First-principles data

DFT-PBEsol run on yttrium scandium indium nitride (YSc2In2N5) (space group R-3m, no. 166), (0001)-plane biaxial strain: -2.25% finished: lowest optical phonon at the zone centre (negative if imaginary) = 84.01 cm⁻¹, mean lattice thermal conductivity at 300 K = 11.93 W/(m K), lattice thermal conductivity across the c axis at 300 K = 14.23 W/(m K), lattice thermal conductivity along the c axis at 300 K = 7.323 W/(m K), mean lattice thermal conductivity at 300 K with a single isotope of each element = 11.94 W/(m K)
DFT (r2SCAN) run on W2Nb2CN (space group P3m1) finished: lowest optical phonon at the zone centre (negative if imaginary) = 65.43 cm⁻¹
DFT (r2SCAN) run on γ-H2CdO2, (001)-plane biaxial strain: +1% finished: lowest optical phonon at the zone centre (negative if imaginary) = 70.82 cm⁻¹, mean electronic relative permittivity = 3.216, long-wavelength refractive index (mean over directions) = 1.793; vs observed: unstrained H2CdO2 (P-3m1): refractive index = 1.802 (at 589 nm, middle principal value)
PET-OMat-S (machine-learned potential) run on rubidium potassium sulfide (RbKS) (space group F-43m, no. 216) finished: lowest optical phonon at the zone centre (negative if imaginary) = 99.50 cm⁻¹, mean lattice thermal conductivity at 300 K = 1.592 W/(m K), mean lattice thermal conductivity at 300 K with a single isotope of each element = 1.595 W/(m K)
Vashishta (force field) run on ZB indium monophosphide, (110)-plane biaxial strain: +2%, cell clamped out of plane finished: lowest optical phonon at the zone centre (negative if imaginary) = 287.5 cm⁻¹
DFT-PBEsol run on L12 MnNi3 (space group Pm-3m, no. 221), +1% strain applied along the [001] axis finished: lowest optical phonon at the zone centre (negative if imaginary) = 218.6 cm⁻¹
DFT (r2SCAN) run on Cu2 Ge1 Hg1 S1 Se1 Te2 (space group Cm, no. 8), -2.4% strain applied along the [001] axis finished: lowest optical phonon at the zone centre (negative if imaginary) = 24.87 cm⁻¹
DFT-PBEsol run on Cd2 P3 Sb1 Si2 (space group C2, no. 5), using the Cd2Si2P3As cell parameters finished: lowest optical phonon at the zone centre (negative if imaginary) = 42.00 cm⁻¹
DFT (r2SCAN) run on lithium tantalum telluride (LiTaTe2) (space group P63/mmc, no. 194) finished: lowest optical phonon at the zone centre (negative if imaginary) = 30.65 cm⁻¹
DFT (r2SCAN) run on Cd1 O6 Te1 Ti1 (space group P312, no. 149) finished: lowest optical phonon at the zone centre (negative if imaginary) = 89.67 cm⁻¹
hybrid DFT (HSE06) run on Bi1 Ca1 Cl1 S2 (space group C2/m, no. 12) finished: lowest optical phonon at the zone centre (negative if imaginary) = 32.14 cm⁻¹
DFT-PBEsol run on B3N2P (space group I-4m2), +4.5% uniaxial strain along [100], other dimensions held finished: lowest optical phonon at the zone centre (negative if imaginary) = 336.5 cm⁻¹